[transition-state theory on ωB97M-V//r²SCAN+rVV10] amorphous HfO₂ surface with an OH density of 6.7 nm⁻², reaction [C8H17S]* + Hf(NMe2)4 → NMe2* + [C8H17S]Hf(NMe2)3 (Hf(NMe2)4 = tetrakis(dimethylamido)hafnium) at a full inhibitor layer of 1-octanethiol (bound by OctSH + OH* → C8H17S* + H2O; 4.2 per nm²), less one molecule per cell,, in-plane cell area 1.19 nm², pressure of the gas 10 Pa (remark: not checked against measurements; from a constrained structure, not a true saddle; one patch of a glass that a learned potential made; the products lie above the transition state; the separated products may be too high; with estimated vibrations): log10(net TOF / s⁻¹) at 150 °C, without competing reactions = -4.8, log10(net TOF / s⁻¹) at 250 °C, without competing reactions = -4.6, log10(net TOF / s⁻¹) at 350 °C, without competing reactions = -5.1